At the WC level, a substitutional germanium impurity at the arsenic site in monoclinic Zn2Si2P3As (C2) (site fraction 1/4) (remark: doubtful: it includes the strain energy of another functional's geometry) shows a substitution energy E_sub of 1.31 eV.

According to HSE06 hybrid DFT, tetragonal ScMnRuSi2(100) (I-4m2) (d_slab = 7.7 Å) has a near-Fermi-level density of states (DOS, window half-width ≈ 0.2 eV) of 0.348 states/eV per atom, a degree of spin polarisation around E_F of 23.12 % and a highest spin moment of any atom of 4.011 μB.

At the DFT (PBEsol) level, the (010) surface of LuYO4 (Cm) (9.1 Å film) shows an electron affinity χ of 1.46 eV.

According to HISS, a (100) slab of MgBiS2Br (slab thickness of about 13 Å, indexed in the ordered cell, Bi atoms nearest the surface replaced with Sb) has a calculated minimum direct band gap of 2.340 eV.

At the r2SCAN meta-GGA level, YbZnPb (P63mc) (remark: doubtful) shows an E_form of -0.48 eV per atom.

At the PBEsol+SOC level, a substitutional zirconium impurity at the iron site (4-fold site) in cubic ferroferric oxide (Fd-3m) (16.7% Zr substitution) shows a magnitude of the largest atomic orbital magnetic moment of 0.047 μB.

According to DFT (PBEsol), a substitutional cobalt impurity at the nickel site in tetragonal Ag3Cu2NiSn2 (P-4m2) (site fraction 1/4) has a substitution energy E_sub of 0.65 eV.

At the HSE06 hybrid DFT level, orthorhombic Mg4STe3 (Pmn2_1) shows a calculated largest energy gap near the Fermi level of 3.302 eV and a calculated HOMO-LUMO energy gap ΔE_HL of 3.302 eV.